First-principles data

## ferroelectric orthorhombic HfO2, N_{O}–F_{O} pair, charge +1, spin 1/2, on the O site with 3 Hf at a mean 2.10 Å and the O site with 3 Hf at a mean 2.10 Å, about C1 symmetry, nucleus: N with 3 Hf at 2.10 to 2.20 Å, part of the defect and with the most spin
r2SCAN on HSE06 geometries results
remark: the electron may be partly the host's own; in a test radical the isotropic part was over 25% off the all-electron value
isotropic ¹⁴N hyperfine coupling a: 44.2 MHz
axial ¹⁴N hyperfine coupling b (A∥ = a + 2b): 37.3 MHz

## surface reaction Al(CH3)3(ads) + Ti(CH3)Cl3(ads) → Al(CH3)3Cl(ads) + Ti(CH3)Cl2(ads) on Al-terminated Al3Ti(110)
rev-vdW-DF2 results
remark: this method missed its lab check; the program warned about an electronic state; only an estimate, as no saddle converged; further bonds break past the saddle
activation barrier from the separately adsorbed reactants: 1.42 eV

## gaseous AlF3(py), name: trifluoro(pyridine)aluminium
binary-encounter-Bethe (BEB) theory on Hartree-Fock orbitals with an ωB97M-V threshold results
remark: this method missed its lab check
peak total electron-impact ionization cross section: 15.1 Å²

## the reaction NiCp2(g) + 1/3 (CH3)2NNH2(g) → Ni(s) + 2 CpH(g) + 2/3 HCN(g)
RPBE//rev-vdW-DF2 results
remark: this method missed its lab check, putting depositions too far uphill
electronic reaction energy: -0.12 eV
reaction free energy with each gas at 1 bar (200 °C): -1.24 eV
reaction free energy with each gas at 1 bar (300 °C): -1.44 eV
reaction free energy with each gas at 1 bar (400 °C): -1.65 eV

## bixbyite In2O3 in Ia-3, Mg on In's site next to Sn on In's site, charge +1, spin 1/2, on the In site with 6 O at a mean 2.18 Å and the In site with 6 O at a mean 2.19 Å, about C1 symmetry, nucleus: Mg with 6 O at 2.09 to 2.24 Å, part of the defect, 2.09 Å from the atom with the most spin
DD-PBE0 on HSE06 geometries results
quadrupole coupling eQVzz/h of ²⁵Mg: 5.28 MHz
net spin on the atom (in its Voronoi cell): -0.008 electrons

## hexagonal La2O3 in P-3m1, Si on La's site next to a vacancy of O, charge +2, spin 1/2, on the O site with 6 La at a mean 2.73 Å, about Cs symmetry, nucleus: Si with 4 O at 1.65 to 1.68 Å, part of the defect, 6.0 Å from the atom with the most spin
HSE06 results
net spin on the atom (in its Voronoi cell): 0.001 electrons

## slab model of the monoclinic Hf0.5Zr0.5O2 (001) surface (P21/c, free-standing, 6 cation layers), alternating Hf and Zr planes, 2 HF adsorbed per 27 Å² cell on each surface
one-shot HSE06 on r2SCAN+rVV10 orbitals and geometries results
remark: not checked against measurements; sensitive to the arrangement of H
change in ionisation energy from the bare film (from the bulk band edge, mean of both faces): -0.01 eV

## single Zn adatom on F-terminated Si(111) (one F per surface Si atom)
HSE06+D3(BJ)//r2SCAN+rVV10 results
remark: the same calculation in r2SCAN+rVV10 missed its lab check on metal adatoms; an idealized termination
adsorption energy from the free atom (negative if bound): -0.189 eV

## α-quartz SiO2(10-10) with 7.6 vicinal silanols per nm², ordered monolayer of the silanetriol C12H28O3Si (O-H* + R-Si(OH)3 → O-Si(OH)2R* + H2O, R = dodecyl), 1-molecule cell, 3.82 molecules/nm²
rev-vdW-DF2 results
remark: this kind of calculation missed its lab check; the silanes aren't cross-linked
monolayer thickness (from the uncoated surface's top atom to the molecules', not counting H): 12.1 Å

## transition state of the gas-phase ligand exchange SiH(CH3)3 + SiH3N(CH3)2 → SiH(CH3)2(N(CH3)2) + SiH3CH3, on the S = 0 spin surface
ωB97X-D3(BJ) results
Si-C distance (breaking bond): 2.31 Å
Si-C Mayer bond order (breaking bond): 0.47
Si-N distance (breaking bond): 1.85 Å
Si-N Mayer bond order (breaking bond): 0.73
Si-N distance (forming bond): 1.89 Å
Si-N Mayer bond order (forming bond): 0.70

## the aqueous oxidation of the Ge-H bond of Ge(SiH3)3-H (a cluster model of SiGe) by H2O2 with HF, 3 further explicit waters, etchant at 1 mol/L, its parts already together, one-step oxidation
LC-ωPBE-D3(BJ)/SMD//B3LYP-D4 results
remark: this method missed its lab check; the change with temperature is unreliable; B3LYP-D4 and ωB97M-V disagree, so the saddle may be misplaced; ωB97M-V's barriers for Ge and SiGe are far above those from measured etch rates
log10 of the Eyring rate per bond in s⁻¹ (80 °C, 1 mol/L of preassociated etchant): -12.9

## gallium vacancy in the vicinity of the interface between a pseudomorphic Al0.5Ga0.5N layer and GaN(0001), 3.6 Å deep in GaN from interface 1, the Ga-polar (0001) face of GaN in contact with Al0.5Ga0.5N, 4-fold N coordinated
r²SCAN results
remark: one site in one model; a metastable level in HSE06; the defect moves or rebonds away from this site; the same calculation in HSE06 missed its lab check
transition level above valence band of GaN (+3/+2): 0.35 eV

## the reaction IrCl(CO)3* → Ir(CO)3* + Cl* on Al/Ir-terminated IrAl(110) precovered with 3.9 C2H5 per nm², 1.02 nm² cell
rev-vdW-DF2 results
remark: this method missed its lab check on clean surfaces' barriers; the saddle has no imaginary mode on a rigid slab; any barrier to entering the layer is left out
energy of the transition state relative to the gas-phase reactant: -2.58 eV

## Rh(acac)(cod) adsorbed on Rh(111) precovered with 11.4 Al per nm², 1.57 nm² cell, acac: acetylacetonate, cod: 1,5-cyclooctadiene
r2SCAN+rVV10//rev-vdW-DF2 results
remark: the same calculation in rev-vdW-DF2 missed its lab check on clean surfaces; a bond is so stretched that an adsorbate may be little more than its pieces; the layer has a lower arrangement that the search missed; the search may have missed a lower arrangement of the layer; the slab's lower magnetic state isn't used; it binds differently on the clean surface
change in adsorption energy from the clean surface (positive if weaker): -1.17 eV

## the gas-phase reaction Fe(CO)4(PF3) → Fe(CO)3(PF3) + CO
ωB97M-V//PBE0-D3(BJ) results
remark: this method missed its lab check; unsure, as CCSD(T) disagrees
Gibbs energy of reaction at 700 K and 1 bar: 11 kJ/mol

## reaction Si2H6* → 2 SiH3* on Si-terminated MnP-type RhSi(011) (axes b < a < c) precovered with 4.4 PF3 per nm², lateral cell area: 1.58 nm²
optB88-vdW//rev-vdW-DF2 results
remark: not checked against measurements; an adsorbed state may be short-lived
reaction energy (each species adsorbed separately): -0.34 eV